Calculated properties

crystal, space group, case, theory, remark, result
Hg3SSe2, P3m1, at 4 GPa, PET-OMat-S (machine-learned potential), -, lowest ω_opt(Γ) (< 0 if imaginary) 15.09 cm^-1
AgPt5, "C2/m, no. 12", -, HSE06 hybrid DFT, -, calculated electronic band gap 0.00 eV
LaAgF4, P4/mmm, -, PET-MAD-S 1.6 (machine-learned potential), -, elastic stiffness coefficient c44 15.20 GPa; Poisson's ratio (Hill) 0.349; isotropic aggregate VP 4.291 km/s; polycrystalline transverse sound velocity 2.068 km/s; Debye temperature derived from elastic moduli 275.7 K
SnSe2O6, "P21/c, no. 14", "(100)-plane biaxial strain: +2.4%, cell clamped out of plane", r2SCAN meta-GGA, -, calculated minimum direct band gap 3.994 eV
NiSn, "Pmmn, no. 59", -, DFT-LDA, -, N(E) within ~0.2 eV of EF 0.384 states/eV per atom; mean carrier speed at the Fermi energy 5.738 10⁵ m/s
Be3Hg2ZnS6, "P3m1, no. 156", -, LC-ωPBE, -, mean atomic volume 18.1 Å³/atom
ScAlN2, "P-4m2, no. 115", -, SCAN, -, mean atomic volume 12.3 Å³/atom
InGa4As2Sb3, "R3m, no. 160", uniaxial [0001] strain of +1.5%, r2SCAN meta-GGA, -, lowest ω_opt(Γ) (< 0 if imaginary) 34.66 cm^-1
AlGeS2, "R-3m, no. 166", -, GGA-PBEsol, -, Debye temperature derived from elastic moduli 355.0 K
NbTe2Br2, P-1, +3% biaxial strain in the (001) plane, PET-OMat-S+D3(BJ) (machine-learned potential), -, energy relative to the unstrained structure 13.41 meV atom⁻¹; avg. in-plane stress (+ = tension) 2.421 GPa
GeTi3C3Sn, "Amm2, no. 38", -, OFR2, -, N(E) within ~0.2 eV of EF 0.394 states/eV per atom
WMo, "Fd-3m, no. 227", -, PET-MAD-S 1.6 (machine-learned potential), -, formation enthalpy 0.00 eV atom⁻¹
In5As4P, "Imm2, no. 44", -, r2SCAN meta-GGA, -, calculated electronic band gap 0.24 eV
Mg2SnS3, P-3m1, -, PET-OMAD-S (machine-learned potential), -, elastic stiffness coefficient c44 48.98 GPa; Poisson's ratio (Hill) 0.252; isotropic aggregate VP 5.777 km/s; polycrystalline transverse sound velocity 3.325 km/s; Debye temperature derived from elastic moduli 408.2 K
CaFeCoSi2, "I-4m2, no. 119", -, BEEF-vdW, -, N(E) within ~0.4 eV of EF 0.668 states/eV per atom; maximum phonon frequency at Γ (simulation cell) 405.5 cm^-1; excess enthalpy over a mechanical mixture of I4/mmm CaFe2Si2 and I4/mmm CaCo2Si2 -7.775 meV atom⁻¹
Rh3Cu6InSn2, "C2/m, no. 12", +1.5% [010]/[100] shear strain, r2SCAN meta-GGA, -, calculated electronic band gap 0.00 eV
BaSrMg2Ge2, "P4mm, no. 99", -, r2SCAN-L, -, N(E) within ~0.4 eV of EF 0.113 states/eV per atom
MgZnSSe, "R3m, no. 160", under biaxial strain of -0.8% in the (10-10) plane, r2SCAN meta-GGA, -, energy relative to the unstrained structure 1.001 meV atom⁻¹; avg. in-plane stress (+ = tension) -0.829 GPa
Ti4N2AsSb, P-6m2, -, LAK, -, N(E) within ~0.2 eV of EF 0.515 states/eV per atom
YAlCO, "P63mc, no. 186", -, HSE06 hybrid DFT, -, Debye temperature derived from elastic moduli 688.3 K
HgP2, "Pna21, no. 33", -, GGA-PBEsol, -, mean atomic volume 22.5 Å³/atom
Mo3CP2, R32, -, OFR2, -, formation enthalpy -0.36 eV atom⁻¹
LiSrZnF6, "P312, no. 149", under biaxial strain of +1.5% in the (0001) plane, HSE06 hybrid DFT, without LO-TO splitting, highest-frequency Γ mode without LO–TO splitting 444 cm^-1
CaZr2Ir2, "I4/mmm, no. 139", -, HSE06 hybrid DFT, -, N(E) within ~0.2 eV of EF 0.542 states/eV per atom; VRH shear modulus G 32.77 GPa; Hill-averaged Young's modulus 90.50 GPa; elastic stiffness coefficient c11 152.7 GPa; elastic stiffness coefficient c12 120.2 GPa; elastic stiffness coefficient c13 99.02 GPa